At the r2SCAN+rVV10 level, CdMn₂Br₆ (C2/m) shows an average spacing between adjacent layers of 6.284 Å.

At the r2SCAN+D3(BJ) level, CuNb₂Se₆ (C2/m) shows an average spacing between adjacent layers of 6.233 Å.

At the rVV10 level, Hf₂VS₃Se₃ (Cm) shows an average spacing between adjacent layers of 5.947 Å.

According to r2SCAN+D3(BJ), VOF₃ (P2₁/c) has an average spacing between adjacent layers of 5.529 Å.